Computed values

When neutral interstitial H in HfPd₂Ag (P4/mmm) (calculated in a cell of 32 atoms) is calculated with r2SCAN meta-GGA, the density of states within about 0.4 eV of the Fermi level is 0.337 states/eV per atom.
We ran DFT (PBEsol) on Cu substituting for Nb in Nb3In (Pm-3n) (1 in 24) and found that its density of states within about 0.4 eV of the Fermi level is 1.095 states/eV per atom.
When a neutral vacant Nb site (site 2 of 4) in Nb₁₅Ru (Pm3̄m) (calculated in a cell of 32 atoms) is calculated with DFT (PBEsol), the density of states within about 0.4 eV of the Fermi level is 1.094 states/eV per atom.
When Bi replacing Ge (next to 5 Ge, 2 Nb and 3 Ta) in TaNb₂Ge₆ (C222) (with 16.7% bismuth) is calculated with OFR2, the density of states within about 0.4 eV of the Fermi level is 0.389 states/eV per atom.
When Fe₅Co₆Si (Immm) is calculated with r2SCAN meta-GGA, the density of states within about 0.4 eV of the Fermi level is 0.384 states/eV per atom, the spin polarisation near the Fermi level is -27.35 %, the shear modulus (Hill average) is 119.9 GPa, the Young's modulus (Hill average) is 300.9 GPa, the largest spin moment on one atom is 3.143 μB and the Poisson's ratio (Hill average) is 0.255.
We ran rev-vdW-DF2 on a neutral vacant Te site (site 5 of 5) in Zr₂Pd₃Te₁₀ (P1̄) (calculated in a cell of 30 atoms) (remark: doubtful: the average over energy may be far from the value at the Fermi level itself, and can even change the other way) and found that its density of states within about 0.4 eV of the Fermi level is 0.471 states/eV per atom.
When GaB₂As₂Sb (Cm) is calculated with HSE06 hybrid DFT, the density of states within about 0.4 eV of the Fermi level is 0.043 states/eV per atom.
When Ni replacing Si in Fe₂Al₃Si (Fd3̄m) (1/4 substitution) is calculated with AM05, the density of states within about 0.4 eV of the Fermi level is 0.685 states/eV per atom.